First-principles data

* La8Ir5Ag in I-4: r2SCAN bulk modulus K 65 GPa
* Sr3Fe2ZrO9 in P-3m1: r²SCAN+U bulk modulus K 160 GPa